Simulation summary

vdW-DF2 gives Ag₂Co₂Cu in R3m a density of electronic states g(E) within roughly 0.2 eV on either side of the Fermi level of 0.889 states/eV per atom, a spin polarization near EF of -64.52 % and a highest spin magnetic moment among all atomic sites of 1.612 μB. DFT (r2SCAN) gives CaCu₂MgP₂ in P3̄m1 a density of electronic states g(E) within roughly 0.2 eV on either side of the Fermi level of 0.054 states/eV per atom. vdW-DF-cx gives Sc2Pd4ZnIn in R-3m a density of electronic states g(E) within roughly 0.2 eV on either side of the Fermi level of 0.543 states/eV per atom. DFT (r2SCAN) predicts that CuFeTa₂ in P4/mmm (using the Hf₂FeCu cell parameters) has a density of electronic states g(E) within roughly 0.2 eV on either side of the Fermi level of 0.860 states/eV per atom, a spin polarization near EF of 33.18 %, a Voigt–Reuss–Hill shear modulus of 34.65 GPa, a polycrystalline Young's modulus (Hill) of 95.75 GPa, a single-crystal elastic constant C11 of 187.2 GPa and a single-crystal elastic constant C12 of 108.6 GPa.